Calculated properties

- Mg5ZnSn (space group P4/mmm): r2SCAN unscreened plasma frequency 4.92 eV, rms Fermi velocity ⟨v_F²⟩^(1/2) 8.18 ×10⁵ m/s, electrical resistivity times electron MFP 17.4 ×10⁻¹⁶ Ω m², lowest Drude plasma frequency 4.44 eV, largest principal plasma frequency 5.14 eV, ρλ along the most favorable axis 16.1 ×10⁻¹⁶ Ω m²
- SrAl2Si2 (space group Pnma, No. 62): r2SCAN unscreened plasma frequency 0.84 eV, rms Fermi velocity ⟨v_F²⟩^(1/2) 3.11 ×10⁵ m/s, electrical resistivity times electron MFP 237 ×10⁻¹⁶ Ω m², lowest Drude plasma frequency 0.47 eV, largest principal plasma frequency 1.17 eV, ρλ along the most favorable axis 137 ×10⁻¹⁶ Ω m²